We ran HSE12 on Ra2MgF6 (I4/mmm) and found that its computed band gap is 9.13 eV. We ran r2SCAN+D3(BJ) on VSn3SSe7 (Pm) (remark: doubtful: the gap is so narrow that the bands may be crossed or inverted) and found that its computed band gap is 0.04 eV. When a (100) slab of AgLaAsF (thickness t ≈ 8 Å (ordered-cell indices), Br substitution at the outermost F sites) is calculated with r2SCAN meta-GGA (remark: doubtful: so small a gap may close between the k-points), the computed band gap is 0.03 eV. We ran HSEsol on a hexagonal ZnAu$_3$(11$\bar{2}$0) slab (P$\bar{6}$m2) (5.8 Å thick layer) and found that its computed band gap is 0.00 eV. When a tetragonal SnMgP(100) slab (P4/nmm) (8.8 Å thick layer) is calculated with HSE06 hybrid DFT, the computed band gap is 0.00 eV. We ran r2SCAN meta-GGA on an orthorhombic TiInAgS$_3$(010) slab (Cmcm) (15.1 Å thick layer) (remark: doubtful: the gap is so narrow that the bands may be crossed or inverted) and found that its computed band gap is 0.07 eV. When the (010) surface of TiSi3C4 (Cm) (6.3 Å film) is calculated with HSE06 hybrid DFT, the computed band gap is 2.09 eV. When an atomically thin sheet of monoclinic Sn$_2$CdI$_6$ (C2/m) (2L) is calculated with HSE12s, the computed band gap is 2.53 eV. When an orthorhombic ZnInScSe$_3$(110) slab (Cmcm) (7.5 Å thick layer) is calculated with HSE06 hybrid DFT, the computed band gap is 2.69 eV. We ran HSEsol on monoclinic Co$_2$Fe (C2/m) and found that its computed band gap is 0.00 eV. We ran HISS on HgPo (Fm-3m) and found that its computed band gap is 0.00 eV. When a trigonal Eu$_2$O$_2$S(10$\bar{1}$1) slab (P$\bar{3}$m1) (8.9 Å thick layer) is calculated with HISS (remark: doubtful), the computed band gap is 1.06 eV.